Relaxed structures from a DFT study of these cases:
- the reaction ZrH2* + F* + H2(g) → ZrH3* + HF(g) at a top Zr atom (originally bonded to 6 F) on amorphous ZrF4
- the reaction ZrH3* + F* → Zr vacancy + ZrH3F(g) at a top Zr atom (originally bonded to 6 F) on amorphous ZrF4
- the reaction Zr* + 4 F* → Zr vacancy + ZrF4(g) at a top Zr atom (originally bonded to 6 F) on amorphous ZrF4
- the reaction Zr* + 4 F* + 3 H2(g) → Zr vacancy + ZrH3F(g) + 3 HF(g) at a top Zr atom (originally bonded to 6 F) on amorphous ZrF4
- the reaction ZrH2* + F* + SiH4(g) → ZrH3* + SiH3F(g) at a top Zr atom (originally bonded to 6 F) on amorphous ZrF4
- the reaction Zr* + 4 F* + 3 SiH4(g) → Zr vacancy + ZrH3F(g) + 3 SiH3F(g) at a top Zr atom (originally bonded to 6 F) on amorphous ZrF4
- a top Zr atom (originally bonded to 6 F) carrying 2 H (the surface has 2 F fewer) on amorphous ZrF4
- a top Zr atom (originally bonded to 6 F) carrying 3 H (the surface has 3 F fewer) on amorphous ZrF4

They can include metastable forms and reference structures, such as a clean host or a free molecule. Learned potentials proposed many of the starting structures, and made any amorphous part.

A slab (F81H3Zr21), relaxed in r2SCAN+rVV10 with the first 29 atoms held:
105
Lattice="11.8 0 0 0 11.8 0 0 0 32.5" pbc="T T F"
F 5.17 3.667 6
F 0.532 4.225 6.299
F 5.885 0.834 6.603
F 3.021 1.759 6.646
F 0.841 9.251 6.901
F 9.832 0.775 7.142
Zr 4.769 2.257 7.186
F 8.232 7.753 7.41
F 10.081 3.403 7.685
F 5.358 6.38 7.696
F 0.776 6.566 7.722
Zr 11.765 4.638 8.037
F 10.121 5.927 7.964
F 6.467 2.883 8.49
F 3.026 7.664 8.563
Zr 1.106 8.451 8.568
F 0.235 2.608 8.72
F 3.941 3.478 8.74
F 10.767 8.273 8.673
F 2.725 10.107 8.707
Zr 10.246 1.605 8.767
F 4.37 0.72 8.857
F 1.751 4.505 8.991
F 11.655 0.06 9.06
Zr 8.93 7.241 9.077
F 4.989 9.115 9.229
Zr 4.928 7.051 9.395
F 8.822 0.213 9.552
F 8.221 5.291 9.582
F 6.94 7.47 9.732
F 8.901 2.817 9.782
F 8.577 9.295 9.79
Zr 4.152 10.898 9.95
F 11.121 4.832 10.108
F 5.797 5.209 10.084
F 3.435 5.862 10.057
F 0.678 9.688 10.144
F 6.337 10.932 10.051
F 0.804 7.11 10.223
Zr 7.022 3.535 10.32
F 2.113 2.291 10.47
F 2.277 11.645 10.58
Zr 3.115 3.889 10.682
F 10.882 1.394 10.855
F 9.953 7.071 10.885
F 5.019 3.045 10.95
F 7.061 1.692 11.053
Zr 8.131 10.835 11.088
Zr 0.319 11.559 11.088
F 10.332 10.59 11.19
F 3.558 9.56 11.393
F 1.452 4.855 11.532
F 4.955 7.51 11.471
F 4.554 0.256 11.584
Zr 11.62 6.084 11.727
F 7.732 4.168 12.085
F 4.113 4.996 12.273
F 2.453 7.329 12.326
F 8.952 0.362 12.395
F 8.379 9.259 12.354
F 6.628 11.058 12.525
F 0.865 1.055 12.561
F 10.076 5.094 12.619
F 11.598 7.91 12.67
F 0.827 10.306 12.669
F 2.779 3.122 12.828
F 8.105 6.735 13.025
Zr 3.943 8.296 13.119
H 0.391 5.771 13.465
F 6.076 8.429 13.508
Zr 5.246 0.431 13.692
F 3.234 0.787 13.723
F 5.227 2.538 13.681
F 4.42 10.254 13.66
F 9.001 2.753 13.846
H 0.519 3.675 13.838
F 6.256 4.983 13.842
Zr 8.355 4.809 14.07
F 7.196 1.023 14.237
F 4.298 6.702 14.245
F 10.742 10.941 14.16
Zr 4.293 4.368 14.271
F 2.285 8.931 14.276
Zr 1.518 1.995 14.357
Zr 7.951 8.407 14.356
Zr 0.183 9.189 14.4
Zr 9.273 0.71 14.492
F 11.112 1.613 14.485
F 10.011 8.487 14.616
F 8.325 10.526 14.58
F 2.406 5.191 14.684
F 10.236 4.882 15.13
F 0.421 7.28 15.188
F 3.201 2.848 15.255
Zr 0.447 5.075 15.288
F 8.281 6.561 15.318
F 5.135 0.108 15.526
F 1.379 0.526 15.547
F 7.736 3.987 15.646
H 0.888 3.205 15.825
F 7.007 8.721 15.947
F 4.845 4.74 16.021
F 0.357 9.791 16.153
F 9.119 0.813 16.346
F 0.654 5.393 17.147

A slab (F81H3Zr21), relaxed in r2SCAN+rVV10 with the first 29 atoms held:
105
Lattice="11.8 0 0 0 11.8 0 0 0 32.5" pbc="T T F"
F 5.17 3.667 6
F 0.532 4.225 6.299
F 5.885 0.834 6.603
F 3.021 1.759 6.646
F 0.841 9.251 6.901
F 9.832 0.775 7.142
Zr 4.769 2.257 7.186
F 8.232 7.753 7.41
F 10.081 3.403 7.685
F 5.358 6.38 7.696
F 0.776 6.566 7.722
Zr 11.765 4.638 8.037
F 10.121 5.927 7.964
F 6.467 2.883 8.49
F 3.026 7.664 8.563
Zr 1.106 8.451 8.568
F 0.235 2.608 8.72
F 3.941 3.478 8.74
F 10.767 8.273 8.673
F 2.725 10.107 8.707
Zr 10.246 1.605 8.767
F 4.37 0.72 8.857
F 1.751 4.505 8.991
F 11.655 0.06 9.06
Zr 8.93 7.241 9.077
F 4.989 9.115 9.229
Zr 4.928 7.051 9.395
F 8.822 0.213 9.552
F 8.221 5.291 9.582
F 6.929 7.443 9.728
F 8.904 2.828 9.787
F 8.527 9.291 9.787
Zr 4.12 10.904 9.96
F 11.124 4.846 10.071
F 5.751 5.188 10.111
F 0.644 9.694 10.089
F 6.286 10.956 10.053
F 3.418 5.938 10.169
F 0.817 7.109 10.23
Zr 7.034 3.518 10.354
Zr 3.151 3.927 10.594
F 2.224 11.671 10.565
F 10.867 1.399 10.848
F 2.194 2.327 10.937
F 5.041 2.985 10.869
F 9.969 7.098 10.887
F 7.084 1.659 11.04
Zr 8.089 10.843 11.096
Zr 0.266 11.529 11.122
F 10.265 10.577 11.163
F 3.53 9.543 11.383
F 1.441 4.782 11.495
F 4.981 7.508 11.492
F 4.467 0.284 11.602
Zr 11.624 6.06 11.723
F 7.667 4.1 12.177
F 2.502 7.287 12.303
F 8.903 0.331 12.435
F 3.888 4.504 12.406
F 8.267 9.247 12.35
F 10.068 5.019 12.493
F 0.753 10.141 12.53
F 6.557 11.096 12.515
F 0.621 0.881 12.742
F 11.656 7.806 12.798
F 8.117 6.686 13.061
Zr 3.929 8.313 13.12
H 0.409 5.547 13.384
F 6.008 8.377 13.606
F 4.351 10.28 13.629
Zr 5.181 0.497 13.679
F 3.071 0.797 13.755
F 5.003 2.528 13.755
F 9.168 2.616 13.906
H 2.297 5.041 13.957
F 6.194 4.966 14.044
F 0.601 3.223 14.084
Zr 8.463 4.788 14.14
F 10.578 10.838 14.061
F 7.11 1.074 14.202
F 4.192 6.669 14.305
F 2.28 8.821 14.303
Zr 7.944 8.351 14.383
Zr 0.189 9.253 14.468
Zr 9.168 0.621 14.561
Zr 4.169 4.526 14.609
F 9.989 8.427 14.568
F 8.19 10.484 14.587
Zr 1.363 1.416 14.789
F 1.188 11.115 14.811
F 2.852 2.946 15.043
F 10.348 5.041 14.97
F 11.084 1.256 15.082
Zr 0.834 5.1 15.174
F 0.546 7.14 15.24
F 8.237 6.507 15.366
F 5.011 0.128 15.502
F 7.901 3.889 15.684
H 2.674 5.336 15.879
F 7.038 8.645 16.002
F 4.932 4.282 16.303
F 11.723 9.465 16.307
F 8.766 0.672 16.377
F 1.637 1.184 16.616
F 0.529 3.85 16.591

A slab (F81H3Zr21), relaxed in r2SCAN+rVV10 with the first 29 atoms held:
105
Lattice="11.8 0 0 0 11.8 0 0 0 32.5" pbc="T T F"
F 5.17 3.667 6
F 0.532 4.225 6.299
F 5.885 0.834 6.603
F 3.021 1.759 6.646
F 0.841 9.251 6.901
F 9.832 0.775 7.142
Zr 4.769 2.257 7.186
F 8.232 7.753 7.41
F 10.081 3.403 7.685
F 5.358 6.38 7.696
F 0.776 6.566 7.722
Zr 11.765 4.638 8.037
F 10.121 5.927 7.964
F 6.467 2.883 8.49
F 3.026 7.664 8.563
Zr 1.106 8.451 8.568
F 0.235 2.608 8.72
F 3.941 3.478 8.74
F 10.767 8.273 8.673
F 2.725 10.107 8.707
Zr 10.246 1.605 8.767
F 4.37 0.72 8.857
F 1.751 4.505 8.991
F 11.655 0.06 9.06
Zr 8.93 7.241 9.077
F 4.989 9.115 9.229
Zr 4.928 7.051 9.395
F 8.822 0.213 9.552
F 8.221 5.291 9.582
F 6.928 7.444 9.726
F 8.903 2.828 9.787
F 8.528 9.291 9.786
Zr 4.121 10.904 9.96
F 11.124 4.846 10.071
F 5.752 5.189 10.11
F 0.644 9.694 10.09
F 6.288 10.956 10.052
F 3.418 5.938 10.171
F 0.816 7.108 10.231
Zr 7.034 3.519 10.355
Zr 3.149 3.927 10.595
F 2.226 11.671 10.565
F 10.867 1.399 10.847
F 2.192 2.327 10.939
F 5.04 2.987 10.867
F 9.968 7.098 10.888
F 7.083 1.66 11.042
Zr 8.09 10.842 11.096
Zr 0.266 11.529 11.12
F 10.266 10.576 11.162
F 3.532 9.544 11.384
F 1.439 4.781 11.497
F 4.986 7.511 11.494
F 4.471 0.284 11.599
Zr 11.623 6.06 11.725
F 7.661 4.104 12.179
F 2.506 7.288 12.304
F 8.267 9.245 12.349
F 8.906 0.333 12.432
F 3.888 4.504 12.405
F 10.068 5.015 12.491
F 0.759 10.146 12.529
F 6.56 11.096 12.513
F 0.617 0.887 12.74
F 11.659 7.808 12.798
F 8.125 6.688 13.063
Zr 3.932 8.314 13.121
H 0.408 5.548 13.386
F 6.01 8.371 13.62
F 4.358 10.279 13.631
Zr 5.184 0.5 13.674
F 3.071 0.793 13.74
F 5.005 2.527 13.737
F 9.168 2.62 13.904
H 2.296 5.037 13.957
F 0.59 3.231 14.115
Zr 8.463 4.791 14.141
F 6.194 4.973 14.053
F 10.583 10.836 14.056
F 7.112 1.075 14.201
F 4.191 6.668 14.307
F 2.284 8.825 14.301
Zr 7.95 8.355 14.385
Zr 0.191 9.257 14.467
Zr 9.169 0.625 14.558
Zr 4.167 4.525 14.606
F 9.994 8.427 14.57
F 8.196 10.49 14.577
Zr 1.366 1.413 14.779
F 1.195 11.117 14.812
F 2.849 2.94 15.026
F 10.346 5.053 14.97
F 11.084 1.253 15.077
Zr 0.836 5.114 15.183
F 0.552 7.15 15.242
F 8.225 6.511 15.369
F 5 0.145 15.499
F 7.905 3.891 15.687
H 2.687 5.337 15.88
F 7.068 8.673 16.013
F 4.921 4.198 16.291
F 11.727 9.47 16.306
F 8.766 0.677 16.374
F 1.617 1.208 16.612
F 0.52 3.919 16.638

A slab (F81H3Zr21), relaxed in r2SCAN+rVV10 with the first 29 atoms held:
105
Lattice="11.8 0 0 0 11.8 0 0 0 32.5" pbc="T T F"
F 5.17 3.667 6
F 0.532 4.225 6.299
F 5.885 0.834 6.603
F 3.021 1.759 6.646
F 0.841 9.251 6.901
F 9.832 0.775 7.142
Zr 4.769 2.257 7.186
F 8.232 7.753 7.41
F 10.081 3.403 7.685
F 5.358 6.38 7.696
F 0.776 6.566 7.722
Zr 11.765 4.638 8.037
F 10.121 5.927 7.964
F 6.467 2.883 8.49
F 3.026 7.664 8.563
Zr 1.106 8.451 8.568
F 0.235 2.608 8.72
F 3.941 3.478 8.74
F 10.767 8.273 8.673
F 2.725 10.107 8.707
Zr 10.246 1.605 8.767
F 4.37 0.72 8.857
F 1.751 4.505 8.991
F 11.655 0.06 9.06
Zr 8.93 7.241 9.077
F 4.989 9.115 9.229
Zr 4.928 7.051 9.395
F 8.822 0.213 9.552
F 8.221 5.291 9.582
F 6.93 7.456 9.719
F 8.895 2.825 9.778
F 8.546 9.29 9.757
Zr 4.121 10.899 9.96
F 6.294 10.958 10.031
F 11.13 4.865 10.087
F 5.779 5.212 10.102
F 0.646 9.693 10.089
F 3.437 5.913 10.186
F 0.846 7.1 10.231
Zr 7.03 3.535 10.322
Zr 3.101 3.907 10.585
F 2.239 11.645 10.579
F 10.86 1.407 10.849
F 2.14 2.297 10.818
F 5.01 3.077 10.924
F 9.968 7.071 10.889
F 7.028 1.691 11.02
Zr 8.093 10.827 11.076
Zr 0.277 11.545 11.148
F 10.269 10.592 11.165
F 3.56 9.522 11.39
F 1.421 4.77 11.497
F 5 7.491 11.486
F 4.482 0.291 11.588
Zr 11.659 6.094 11.75
F 7.742 4.097 12.117
F 2.526 7.239 12.34
F 8.281 9.222 12.303
F 8.866 0.35 12.395
F 3.68 4.439 12.508
F 0.765 10.157 12.539
F 6.553 11.073 12.494
F 10.084 5.098 12.614
F 0.682 0.934 12.72
F 11.688 7.848 12.715
F 7.987 6.655 13.007
Zr 3.953 8.293 13.126
H 0.468 5.593 13.454
F 6.033 8.48 13.571
F 4.335 10.293 13.636
Zr 5.175 0.454 13.679
F 3.123 0.885 13.729
F 5.158 2.554 13.73
F 9.117 2.616 13.838
F 6.296 4.894 13.934
H 0.883 3.382 13.967
F 10.563 10.894 14.012
Zr 8.448 4.719 14.071
F 7.118 1.013 14.22
F 4.42 6.596 14.156
Zr 7.98 8.317 14.317
F 2.341 8.808 14.331
F 9.998 8.474 14.437
Zr 9.184 0.588 14.522
Zr 4.378 4.415 14.541
Zr 0.231 9.256 14.507
F 8.181 10.445 14.57
Zr 1.383 1.537 14.848
F 1.165 11.152 14.799
F 2.53 5.322 14.936
F 11.089 1.367 14.953
F 3.081 2.926 15.076
F 10.344 4.693 15.079
F 0.419 7.252 15.159
Zr 0.546 4.945 15.315
F 8.483 6.441 15.256
F 5.012 0.145 15.512
F 7.834 3.858 15.631
H 0.742 3.11 15.992
F 7.099 8.476 15.967
F 4.951 4.602 16.306
F 11.573 9.578 16.292
F 8.866 0.645 16.356
F 1.912 1.066 16.584
F 0.675 5.382 17.152
